Simulation summary

When an O atom (bonded to 3 In at 2.04 to 2.18 Å) in amorphous In-Ga-Zn oxide (In:Ga:Zn = 2:1:3) (defect-free, quenched sample 3) is calculated with r²SCAN with semicore states (remark: such values missed their lab check; a learned potential made the glass), the ¹⁷O quadrupolar coupling constant C_Q is 5.09 MHz.

We ran HSE06 on r²SCAN geometries on an O atom (bonded to 1 In and 3 Ga; to 1 In and 2 Ga without the defect; 3.53 Å from the defect) at an O vacancy holding two H (charge +2; as one H on metal and a hydroxyl; the missing O was bonded to 1 In and 2 Ga; nearest metals Ga at 1.9 Å, In at 1.9 Å, Ga at 3.1 Å, Ga at 3.2 Å and Ga at 3.6 Å) in amorphous In-Ga-Zn-O (In:Ga:Zn = 2:3:1) (remark: such values missed their lab check; a learned potential made the glass; includes a lasting rearrangement of the glass) and found that its ¹⁷O quadrupolar coupling constant C_Q is -2.59 MHz.

When an O atom (bonded to 2 Ga and 2 Zn; 3.28 Å from the defect) at an O vacancy holding one H (charge +1; as H on metal; the missing O was bonded to 3 Ga; nearest metals Ga at 1.8 Å, Ga at 2.3 Å, Ga at 3.1 Å, Zn at 3.1 Å and Ga at 3.5 Å) in amorphous oxide of Ga and Zn in the atomic ratio 5:1 is calculated with DFT-r2SCAN (remark: such values missed their lab check; a learned potential made the glass), the ¹⁷O quadrupolar coupling constant C_Q is -2.39 MHz and the asymmetry parameter η of the electric field gradient tensor is 0.52.

We ran DFT-r2SCAN on an O atom (bonded to 3 In; 3.64 Å from the defect) at an O vacancy with one H 2.5 Å away (charge -1; as H on metal; the missing O was bonded to 4 In; the metals nearest to the vacant site are In at 1.6 Å, In at 1.9 Å, In at 2.4 Å, In at 2.6 Å and Zn at 3.6 Å) in amorphous oxide of In and Zn in the atomic ratio 2:1 (remark: such values missed their lab check; a learned potential made the glass; it may ionize in a larger cell; metals trap two of the electrons, and in HSE06 such forms are almost never as stable as charge +1) and found that its ¹⁷O quadrupolar coupling constant C_Q is 5.51 MHz and its asymmetry parameter η of the electric field gradient tensor is 0.39.

We ran DFT-r2SCAN on an O atom (bonded to 4 In; 3.29 Å from the defect) at an O vacancy (charge +2; the missing O was bonded to 1 In and 2 Ga; nearest metals Ga at 2.1 Å, Ga at 2.2 Å, In at 2.3 Å, Ga at 3.2 Å and In at 3.5 Å) in amorphous In-Ga oxide (In:Ga = 2:1) (remark: such values missed their lab check; a learned potential made the glass) and found that its ¹⁷O quadrupolar coupling constant C_Q is 1.80 MHz and its asymmetry parameter η of the electric field gradient tensor is 0.78.

We ran HSE06 on r²SCAN geometries on an O atom (bonded to 2 In and 1 Ga; 3.58 Å from the defect) at an O vacancy (charge +2; the missing O was bonded to 2 In and 1 Ga; nearest metals In at 2.0 Å, Ga at 2.1 Å, Ga at 2.5 Å, In at 2.7 Å and Ga at 3.3 Å) in melt-quenched amorphous InGaZnO4 (quench rate 3 K/ps) (remark: such values missed their lab check; a learned potential made the glass) and found that its ¹⁷O quadrupolar coupling constant C_Q is 5.50 MHz.

When an O atom (bonded to 1 In and 2 Ga; 3.19 Å from the defect) at an O vacancy holding one H (charge -1; as H on metal; the missing O was bonded to 1 In and 2 Ga; nearest metals Ga at 1.6 Å, In at 1.7 Å, Ga at 2.2 Å, Ga at 3.3 Å and In at 3.4 Å) in amorphous oxide of In and Ga in the atomic ratio 1:5 is calculated with LAK on r²SCAN geometries (remark: such values missed their lab check; a learned potential made the glass; metals trap two of the electrons, and in HSE06 such forms are almost never as stable as charge +1; includes a lasting rearrangement of the glass; the sign means little, as η is near 1), the ¹⁷O quadrupolar coupling constant C_Q is -5.54 MHz.

When an O atom (bonded to 3 In and 1 Zn; 2.75 Å from the defect) at an O vacancy with one H 2.6 Å away (charge -1; as H on metal; the missing O was bonded to 2 In and 2 Zn; the metals nearest to the vacant site are In at 1.6 Å, In at 1.9 Å, Zn at 2.6 Å, Zn at 2.7 Å and Zn at 2.9 Å) in amorphous In-Ga-Zn-O (In:Ga:Zn = 5:1:6) is calculated with HSE06 on r²SCAN geometries (remark: such values missed their lab check; a learned potential made the glass; it may ionize in a larger cell; metals trap two of the electrons, and in HSE06 such forms are almost never as stable as charge +1), the ¹⁷O quadrupolar coupling constant C_Q is 1.82 MHz.

When an O atom (bonded to 1 In and 2 Ga; 3.55 Å from the defect) at interstitial H (charge -1; as H on metal; nearest metals Ga at 1.6 Å, Ga at 1.6 Å, Ga at 2.5 Å, Ga at 3.1 Å and Ga at 3.3 Å) in amorphous In-Ga-Zn-O (In:Ga:Zn = 1:4:1) is calculated with DFT-r2SCAN (remark: such values missed their lab check; a learned potential made the glass; usually not the lowest form at this charge; includes a lasting rearrangement of the glass), the ¹⁷O quadrupolar coupling constant C_Q is 5.48 MHz and the asymmetry parameter η of the electric field gradient tensor is 0.55.

We ran LAK on r²SCAN geometries on an O atom (bonded to 2 Ga and 1 Zn; 3.45 Å from the defect) at an O vacancy holding two H (charge 0; as two H on metals; the missing O was bonded to 2 Ga and 1 Zn; nearest metals Ga at 1.7 Å, Zn at 2.6 Å, Ga at 2.6 Å, Ga at 3.1 Å and Ga at 3.1 Å) in amorphous In-Ga-Zn-O (In:Ga:Zn = 1:2:1) (remark: such values missed their lab check; a learned potential made the glass; includes a lasting rearrangement of the glass) and found that its ¹⁷O quadrupolar coupling constant C_Q is 5.17 MHz.

We ran HSE06 on r²SCAN geometries on an O atom (bonded to 3 Ga; 3.55 Å from the defect) at interstitial H (charge +1; as a hydroxyl; nearest metals Ga at 2.3 Å, Zn at 2.4 Å, Ga at 2.5 Å, Ga at 2.5 Å and Zn at 2.6 Å) in amorphous oxide of Ga and Zn in the atomic ratio 2:1 (remark: such values missed their lab check; a learned potential made the glass) and found that its ¹⁷O quadrupolar coupling constant C_Q is 6.40 MHz.

We ran DFT-r2SCAN on an O atom (bonded to 1 In and 2 Ga; 3.74 Å from the defect) (the higher in coupling of 2 such) at interstitial H (charge +1; as a hydroxyl; nearest metals Ga at 2.4 Å, In at 2.5 Å, In at 2.5 Å, Zn at 2.7 Å and Ga at 2.9 Å) in amorphous In-Ga-Zn-O (In:Ga:Zn = 1:3:2) (remark: such values missed their lab check; a learned potential made the glass) and found that its ¹⁷O quadrupolar coupling constant C_Q is 5.89 MHz and its asymmetry parameter η of the electric field gradient tensor is 0.28.

We ran HSE06 on r²SCAN geometries on an O atom (bonded to 3 In; 2.54 Å from the defect) at an O vacancy holding two H (charge 0; as two H on metals; the missing O was bonded to 1 In, 1 Ga and 1 Zn; nearest metals Ga at 1.8 Å, Zn at 1.9 Å, In at 2.2 Å, Ga at 3.2 Å and Ga at 3.5 Å) in amorphous In-Ga-Zn-O (In:Ga:Zn = 3:2:1) (remark: such values missed their lab check; a learned potential made the glass) and found that its ¹⁷O quadrupolar coupling constant C_Q is 5.95 MHz.

When an O atom (bonded to 1 Ga and 3 Zn; 3.45 Å from the defect) at interstitial H (charge -1; as a hydroxyl; nearest metals Ga at 2.2 Å, Ga at 2.5 Å, Zn at 2.6 Å, Zn at 2.6 Å and Zn at 2.9 Å) in amorphous oxide of Ga and Zn in the atomic ratio 1:5 is calculated with LAK on r²SCAN geometries (remark: such values missed their lab check; a learned potential made the glass; it may ionize in a larger cell; metals trap two of the electrons, and in HSE06 such forms are almost never as stable as charge +1), the ¹⁷O quadrupolar coupling constant C_Q is -2.31 MHz.

We ran LAK on r²SCAN geometries on an O atom (bonded to 1 In, 1 Ga and 2 Zn; 2.71 Å from the defect) at an O vacancy holding two H (charge 0; as two H on metals; the missing O was bonded to 2 In, 1 Ga and 1 Zn; nearest metals Zn at 2.1 Å, Ga at 2.1 Å, In at 2.2 Å, In at 2.3 Å and In at 3.4 Å) in amorphous In-Ga-Zn-O (In:Ga:Zn = 5:1:3) (remark: such values missed their lab check; a learned potential made the glass) and found that its ¹⁷O quadrupolar coupling constant C_Q is -2.43 MHz.

When an O atom (bonded to 2 Ga and 1 Zn; 2.76 Å from the defect) at an O vacancy holding one H (charge -1; as H on metal; the missing O was bonded to 1 Ga and 3 Zn; nearest metals Zn at 1.7 Å, Ga at 1.7 Å, Zn at 1.8 Å, Zn at 2.1 Å and Zn at 3.7 Å) in amorphous Ga-Zn oxide (Ga:Zn = 1:1) is calculated with HSE06 on r²SCAN geometries (remark: such values missed their lab check; a learned potential made the glass; it may ionize in a larger cell; metals trap two of the electrons), the ¹⁷O quadrupolar coupling constant C_Q is 5.39 MHz.